r2SCAN meta-GGA gives Cr substituting for Ru at the unstable stacking fault for 1/3[1-100] slip on (0001) in Ru (ruthenium) in P63/mmc (remark: this method probably overstates the magnetism) a local magnetic moment on Cr in the site adjacent to the fault plane of 2.41 Bohr magnetons and a magnetic moment of Cr far from the fault of 1.86 Bohr magnetons.